Simulation summary

- Sc4TiPd5 (P4/mmm): r²SCAN (remark: metallic, and in good metals electrons carry most of the heat) ratio of bulk to shear moduli (K/G) 3.68, compressional wave velocity 4.88 km/s, transverse elastic wave velocity vt 2.18 km/s, average sound velocity 2.46 km/s, Debye temperature (ΘD) 282 K, minimum phonon thermal conductivity 0.76 W/mK